Compound & Method & Remark & Result \\
\hline
As–Sb–S glass (17 at.% As, 20 at.% Sb and 63 at.% S) & r²SCAN+rVV10 & a learned potential made the glass & mass density (ρ) 3.511 g/cm^3; modulus of elasticity in tension 17.126 GPa; mean bond distance 2.382 Å; formation energy per atom -0.123 eV per atom \\
amorphous Sn40In36Si24 oxide & r²SCAN+rVV10 & a learned potential made the glass & mass density (ρ) 5.706 g/cm^3; modulus of elasticity in tension 99.686 GPa; avg. CN of cations 5.308; mean bond distance 2.017 Å; formation energy per atom -2.036 eV per atom \\